DFT results

## Ba2Ag3AuGa4 in P-4m2
r2SCAN results
L*: 85
CIELAB a* (+ red, − green): 1
color parameter b*: 5
CIE 1976 a,b chroma: 5

## XA-type Fe2NiAl
r2SCAN results
average QTAIM charge of Fe: -0.32 e
average QTAIM charge of Ni: -1.14 e
average QTAIM charge of Al: 1.79 e

## tetragonal GaV2O4 in #141
r2SCAN+U results
total magnetic moment per atom: 0.00 Bohr magnetons per atom

## AsTeS2 in P1
r2SCAN+rVV10 results
stiffness coefficient c44: 3.7 GPa
stiffness coefficient c55: 6.7 GPa
stiffness coefficient c66: 2.9 GPa
stiffness coefficient c14: 0.8 GPa
stiffness coefficient c15: 0.7 GPa
stiffness coefficient c16: -1.5 GPa

## orthorhombic LaPdCu2 in #63
r2SCAN results
intraband plasma frequency: 3.87 eV
vF,rms: 5.17 ×10⁵ m/s
figure of merit ρ0λ: 18.0 ×10⁻¹⁶ Ω m²
minimum plasma frequency: 2.78 eV
maximum plasma frequency: 4.41 eV
figure of merit ρλ along the optimal transport axis: 14.8 ×10⁻¹⁶ Ω m²

## monoclinic Mn2Au4Zn3 in #12
r2SCAN results
Mn-site Vzz: 1.56 ×10²¹ V/m²
EFG asymmetry parameter η at the Mn site: 0.03
unsigned quadrupole coupling constant (QCC) of Mn: 12.4 MHz
Mn NQR frequency ν_NQR (highest line): 3.73 MHz

## hexagonal BaYZn2Ge2 in #194
r2SCAN results
unsigned quadrupole coupling constant (QCC) of Ge: 7.24 MHz
Ge NQR frequency ν_NQR (highest line): 1.21 MHz

## tetragonal AgCuF3 in #139
r2SCAN shifted to the HSE06 gap results
long-wavelength refractive index: 1.78
optical dielectric constant: 3.17
index of refraction n for 589 nm light: 1.84
long-wavelength Δn: 0.001
birefringence (λ = 589 nm): 0.004
direct absorption onset at α = 1 μm⁻¹: 3.40 eV